Task: estimate the PBE result for a neutral N interstitial in L12 MnNi3 in Pm-3m (32-atom cell).
Answer: max. displacement of host atoms 0.068 Å

Q: What does PET-MAD-S 1.6+D3(BJ) (machine-learned potential) give for BiSbTe3 in P2/m?
A: The lowest Γ-point phonon frequency excluding acoustic modes (imaginary reported as negative) is 39.16 cm-1.

Q: What does vdW-DF-cx give for a neutral Mo monovacancy (site 1 of 2) in hexagonal TaMo3S8 in P-6m2 (36-atom simulation cell, with respect to the elemental phases) (remark: doubtful: it includes the strain energy of another functional's geometry)?
A: The defect formation enthalpy ΔHf is 6.87 eV.

Task: estimate the PBEsol result for orthorhombic HfZr2TiO8 in Amm2 (remark: doubtful).
Answer: hole effective mass (harmonic mean over directions) 1.636 m₀